First-principles data

We ran r2SCAN on HSE06 geometries on an O-site vacancy paired with a B dopant on a Si site in quartz (SiO2) (No. 154) (charge 0, spin 1/2, about C1 symmetry, nucleus: O with 2 Si at 1.61 to 1.63 Å, 1.63 Å from the atom with the most spin) (remark: in a test radical the isotropic part was over 25% off the all-electron value) and found that its isotropic part of the ¹⁷O hyperfine tensor is -54.2 MHz and its axial component of the ¹⁷O hyperfine tensor, (A∥ − A_iso)/2 is -13.0 MHz.

When Y on Hf's site in monoclinic HfO2 (P21/c) (charge +1, spin 1, about C1 symmetry, nucleus: O with 2 Hf at 2.04 to 2.25 Å and 1 Y at 2.27 Å, 2.81 Å from the atom with the most spin) is calculated with PBEsol on HSE06 geometries (remark: a lower, rearranged state exists), the isotropic part of the ¹⁷O hyperfine tensor is -17.4 MHz, the axial component of the ¹⁷O hyperfine tensor, (A∥ − A_iso)/2 is -26.8 MHz, the ¹⁷O quadrupolar coupling constant C_Q is -5.66 MHz and the spin-up minus spin-down electron count in the atom's Voronoi cell is 0.440 electrons.